Crystal, Space group, System, Method, Result
CoAlF6, #148, NM calculation, r²SCAN, mass density 4.05 g cm⁻³; crystal binding energy relative to isolated atoms 4.66 eV atom⁻¹
ScCuBe4, P-6m2, -, r²SCAN, net spin moment 0.00 μB per atom